Calculated properties

NH2/NH-terminated amorphous Si3N4 (4.3 NH2/nm², 4.3 NH/nm²), reaction N-H* + HfCl4 → N-HfCl3* + HCl at a full inhibitor layer of benzenethiol (bound by PhSH + NH2* → C6H5S* + NH3; 3.4 per nm²), less one molecule per cell,, 1.16 nm² periodic slab model by r2SCAN+rVV10 (remark: one patch of a glass that a learned potential made; the slab has a lower form) → net Bader charge of the reacting H atom at the TS 0.49 e, net Bader charge of the reacting Hf atom at the TS 2.47 e, net Bader charge of the reacting Cl atom at the TS -0.75 e
antiparallel bilayer of CdI2-type PbCl2 on InSe in AbbA CbA stacking, bottom-up stacking notation, uppercase anions, strained into a commensurate 1×1 cell by HSE06-D3(BJ) on r2SCAN+rVV10 geometries (remark: not checked against measurements; sensitive to the layer spacing, which this method didn't relax) → sliding energy relative to the AbbA BaC registry -1.60 meV per unit cell
half-Heusler MgPtSb by LAK (remark: not checked against measurements) → specific Sharvin conductance, (001) plane 0.650 ×10¹⁵ S/m², specific Sharvin conductance, (110) plane 0.635 ×10¹⁵ S/m², specific Sharvin conductance, (111) plane 0.665 ×10¹⁵ S/m², ballistic conductance per area, mean over all planes 0.650 ×10¹⁵ S/m²
a-GaZnO (Ga:Zn = 2:1), Ga atom (neighbours O at 1.82, 1.87, 1.88 and 2.26 Å; H at 1.79 Å; nearest metal Zn at 2.90 Å; 1.76 Å from the defect) at an O vacancy holding one H (charge +1; as H on metal; the missing O was bonded to 3 Ga; nearest metals Ga at 1.8 Å, Ga at 2.0 Å, Ga at 2.3 Å, Zn at 3.2 Å and Ga at 3.3 Å) by HSE06 on r2SCAN geometries (remark: such values missed their lab check; a learned potential made the glass; the sign means little, as η is near 1) → ⁷¹Ga NMR quadrupolar coupling parameter C_Q -17.8 MHz, η (EFG) 0.99
the aqueous equilibrium [InF3(H2O)3] + F⁻ ⇌ [InF4(H2O)2]⁻ + H2O by PBE0-D3(BJ)/SMD//B3LYP-D4 with 12 explicit outer waters (remark: the same calculation in ωB97M-V/SMD missed its lab check; the method's mean absolute error on like measurements is 2.2 log units) → decadic logarithm of the complexation constant at 25 °C -1.8
zinc-blende GeSi, B_Si center, ordered model, q = -1, n_def = 1×10²⁰ cm⁻³, without phonon-carrier scattering by PBEsol (partly with r2SCAN force constants) + T-matrix and Boltzmann transport (remark: the same calculation in r2SCAN missed its lab check on dopants that give free carriers; the real, disordered material conducts heat much less well) → phonon thermal conductivity at 300 K with the defect's mass mismatch but unchanged force constants 103 W m⁻¹ K⁻¹, lattice thermal conductivity at 300 K with defect scattering from force-constant changes only 89.6 W m⁻¹ K⁻¹
amorphous InGa3Zn2O8 capped with amorphous Al2O3, Al atom (bonded to 5 O at 1.75 to 2.07 Å; 2.2 Å from the defect's centre; 2.9 Å into the amorphous Al2O3 from the interface) at an O vacancy (charge +2; 5.2 Å into the amorphous Al2O3 from the interface) in a stack by PBEsol ΔSCF on HSE06 geometries (remark: atoms' shifts narrowly missed their lab check; one small model of the interface; the frozen core made Al's shifts 12% off in test molecules) → Al 2p BE shift (reference: mean peak position inside the amorphous Al2O3, defect absent) 1.13 eV, initial-state Al 2p CLS vs. the mean line of the defect-free a-Al2O3 interior 1.17 eV, final-state shift ΔE_FS(Al 2p) vs. the mean line inside a-Al2O3 without the defect -0.04 eV
gas-phase reaction SiHMe(OEt)2 → SiH2Me(OEt) + MeCHO by PBE0-D3(BJ) (remark: not checked against measurements) → ΔH_rxn at 298 K 179.4 kJ mol⁻¹, reaction entropy ΔS_r (298 K, 1 bar) 173 J/(mol K)
low-density a-InGaZnO4 (ρ = 5.53 g/cm³), In atom (bonded to 5 O; 3.47 Å from the defect) at interstitial H (charge +1; as a hydroxyl; nearest metals Ga at 2.4 Å, In at 2.7 Å, Ga at 2.8 Å, Zn at 2.9 Å and In at 3.5 Å) by LAK on r2SCAN geometries (remark: such values missed their lab check, which had only other elements; a learned potential made the glass) → ¹¹⁵In nuclear quadrupole coupling constant (C_Q) -254 MHz
nickel in Fm-3m, Rh_Ni center by RPBE (remark: this method missed its lab check) → relaxation volume ΔV_rel 4.1 Å3, formation energy sensitivity to equibiaxial tensile strain in the (111) plane, ∂E_form/∂ε -64 meV/%, formation energy change per unit tensile strain under [100] uniaxial stress -13 meV/%
a shorted capacitor of wurtzite Al0.67Sc0.33N (0001) between Al(111) electrodes, 8 cation planes thick, ordered alloy with zigzag chains of the rarer cation, fcc Al strained to fit the film, abrupt single-domain model, with 1/3 N added for each outermost cation at its top interface, polarized away from the top interface by r2SCAN+rVV10 (remark: not checked against measurements; an electrode reconstructed; an electrode reconstructed in the reference capacitor) → shift in the top-electrode electron injection barrier, referenced to the stoichiometric interface -0.13 eV
clean Ru(0001) surface, RuO4 adsorbed on a full inhibitor layer of trimethoxy(propyl)silane (bound by Si(nPr)(OMe)3 → SiC6H15O3* + ½ H2; 1.9 per nm²), 1.57 nm² periodic slab model by transition-state theory on r2SCAN+rVV10 (remark: not checked against measurements; with estimated vibrations) → k_B T² d ln k_des/dT for molecular desorption at 250 °C 3.99 eV, log10 of the prefactor of molecular desorption in s⁻¹ at 250 °C 17.7, common logarithm of k_des in s⁻¹ for the molecularly adsorbed species leaving intact at 150 °C -29.8, common logarithm of k_des in s⁻¹ for the molecularly adsorbed species leaving intact at 250 °C -20.7, common logarithm of k_des in s⁻¹ for the molecularly adsorbed species leaving intact at 350 °C -14.6
gas-phase dissociation ZnCl(dmp) → Zn(dmp) + Cl, dmp: 3-dimethylaminopropyl by ωB97M-V//ωB97X-D3(BJ) (remark: not checked against measurements) → bond dissociation energy (BDE) at 0 K 4.95 eV
low-k OSG Si-O scission by HF with HCl (aqueous, cluster model Si(CH3)3-OSiH3), 3 more waters included explicitly, 1 mol dm⁻³ etchant with its components already associated, proceeds directly with no adduct by PBE0-D3(BJ)/SMD//B3LYP-D4 (remark: this method missed its lab check; the change with temperature is unreliable) → log10 of the Eyring rate constant per bond (s⁻¹) at 80 °C and 1 M preassociated etchant -1.5
the gas-phase dissociation C3F3⁻ → CF2C + CF⁻, parent molecule: trifluoropropargyl radical by ωB97M-V//ωB97X-D3(BJ) (remark: not checked against measurements) → D(0 K) 6.88 eV
Cu2O(100) model of the Cu native oxide, with 5.6 bridging OH sites per nm², reaction O-H* + HfCpCl3 → O-HfCl3* + CpH (HfCpCl3 = trichloro(cyclopentadienyl)hafnium), 1.43 nm² supercell, gas pressure 10 Pa by transition-state theory on optB88-vdW//r2SCAN+rVV10 (remark: r2SCAN+rVV10 missed its lab check on sticking probabilities; includes a rearrangement of the surface; with estimated vibrations) → log10 of the forward rate constant from the adsorbed state (s⁻¹) at 250 °C 5.2
rhodium aluminide in Pm-3m, freestanding 1.05 nm (110) film, slab of 5 atomic layers, ordered F adlayer (8 atoms/nm²) on the top surface, 300 K, transport along [001] by DFT (r2SCAN) (remark: not checked against measurements) → conductance per unit width in the ballistic limit 8.06 G₀/nm, conductance per unit cross-section in the ballistic limit 0.593 ×10¹⁵ S/m², ballistic conductance per unit area relative to bulk 1.27, conductivity normalised by its bulk value at the same constant τ 0.890, ballistic conductance normalized to the clean-film value in the same crystallographic direction 0.893
alpha-gallium nitride, Bi_Ga center, neutral charge state by PBEsol (partly with r2SCAN force constants) + T-matrix (remark: not checked against measurements) → frequency of resonant phonon scattering 2.1 THz
(223)-oriented nickel disilicide surface, structure: fluorite (C1), reconstruction: none, vicinal to: (111), terrace termination: full Si-Ni-Si layer, edge termination: third lowest in PBEsol energy at mid-range μ, least coordinated atom: Ni (CN 4), Si deficiency relative to bulk and terraces: 1 per period by LDA on rescaled PBEsol geometries (remark: not checked against measurements) → work function 4.70 eV
zinc-blende InAs in F-43m, interstitial Cl by DD-RSH-CAM (remark: a lower state may be missing; this method missed its lab check) → maximum stable charge state, q_max 1 e, lowest thermodynamically stable charge state 0.00 e
reaction chain-C6* → 2 CCC* on Al/Co-terminated CoAl(110), chain-C6: a chain of bare carbon atoms by optB88-vdW//rev-vdW-DF2 (remark: the same calculation in rev-vdW-DF2 missed its lab check) → E_TS − E_IS, with the adsorbed reactant as initial state 1.79 eV
antipolar orthorhombic (Pbca) Hf0.5Zr0.5O2 with Ca on 3.12% of the cation sites and compensating vacancies on 1.56% of the O sites, stress-free, one quasi-random Zr16Hf15CaO63 cell by DFT (r2SCAN) (remark: not checked against measurements) → shortest pseudocubic lattice parameter 5.031 angstrom, median of the three pseudocubic lattice parameters 5.103 angstrom, longest pseudocubic lattice parameter 5.256 angstrom
N on O's site in amorphous In-Zn oxide (In:Zn = 1:3), charge -1, as a nitride ion, with N bonded to Zn at 1.91 Å, Zn at 1.93 Å, Zn at 1.93 Å, Zn at 1.96 Å by DFT (r2SCAN) (remark: a learned potential made the glass) → ω_max of the defect (harmonic, host fixed) 596 1/cm, Bader charge of that N -1.50 e
the reaction TaCl2* → TaCl* + Cl* on Si-terminated TaSi2(10-12) by rev-vdW-DF2 → r(Ta···Cl) of the scissile bond in the transition structure 3.23 angstrom, transition-state imaginary-mode wavenumber with immobile slab atoms, sign dropped 27 1/cm, total net Bader charge of the adsorbed species in the TS geometry -0.12 e, ΔE_ZPE‡ for the forward reaction -0.01 eV
gaseous 2,4-dimethyl-1,3-pentadiene (Hdmpd), C atom (bonded to 3 C; the higher in binding energy of 2 such), isolated-molecule calculation by r2SCAN+rVV10 → shortest C–C bond 1.34 angstrom, maximum bond distance r_max(C–C) 1.50 angstrom
Si-terminated HfSi(210) (lattice constants b < c < a) with adsorbed CH3CH2CH2CH3 by detailed balance with unit sticking on optB88-vdW//rev-vdW-DF2 (remark: the same calculation in rev-vdW-DF2 missed its lab check on binding energies) → log10 of the thermal desorption rate constant k_des in s⁻¹ at 200 °C 9.9, log10 of the thermal desorption rate constant k_des in s⁻¹ at 300 °C 10.9, log10 of the thermal desorption rate constant k_des in s⁻¹ at 400 °C 11.5
NH3 overlayer on θ-CuAl2(001) with Al termination, periodic surface cell of 1.46 square nanometres by rev-vdW-DF2 → work function of the adsorbate-covered surface at 0.7 per nm² 3.50 eV, mean net charge per adsorbate from Bader analysis, coverage 0.7 per nm² -0.08 e, work function of the adsorbate-covered surface at 2.7 per nm² 2.48 eV, mean net charge per adsorbate from Bader analysis, coverage 2.7 per nm² -0.14 e, work function of the adsorbate-covered surface at 4.1 per nm² 2.33 eV, mean net charge per adsorbate from Bader analysis, coverage 4.1 per nm² -0.19 e
aluminum phosphide in F-43m, substitutional Ga on the Al site at the (111) intrinsic stacking fault, charge state 0, relative to its bulk site by PBEsol on rescaled r2SCAN geometries (VASP) (remark: not checked against measurements) → site energy at 0.4 Å from the fault center toward the cation face (hexagonal stacking) 0.010 eV, site energy E_site in hexagonal (ABA) stacking at a distance of 2.8 Å from the central plane of the fault in the anion-face direction 0.002 eV, relative defect energy ΔE at a cubic (k) site 5.9 Å from the fault mid-plane towards the anion-polar face 0.001 eV
m-hafnium oxide, As_O center, 4-coordinate O site, mean O–Hf bond length 2.20 Å, spin-only moments 1 μB (charge +4) and 0 μB (charge +3) by hybrid DFT (HSE06) (remark: it has rearranged away from the named sites; one charge is never the lowest (negative U); an unsure charge correction; the host also self-traps holes; such energies were too low in their lab check) → E_em for hole capture at q = +3 (vertical, if radiative) 0.59 eV, vertical absorption energy for exciting a valence band electron to the defect at charge +4 2.41 eV
free-standing graphene with a single C vacancy, in a periodic sheet of 71 atoms by HSE06-D3(BJ) on r2SCAN+rVV10 geometries → net spin moment 2 μ_B
amorphous indium gallium zinc oxide with an atomic ratio of In:Ga:Zn = 10:1:1, Ga atom (bonded to 5 O at 1.86 to 2.12 Å), pristine, quenched model 1 by HSE06 on r2SCAN geometries (remark: such values missed their lab check; a learned potential made the glass) → ⁷¹Ga NMR quadrupolar coupling parameter C_Q -22.8 MHz
gaseous n-C4H10, name: butane by ωB97M-V//ωB97X-D3(BJ) → proportion of C 2p character in the vertically ionised molecular orbital 64 %, proportion of H 1s character in the vertically ionised molecular orbital 34 %, rms radius of the hole orbital for vertical ionization 1.9 angstrom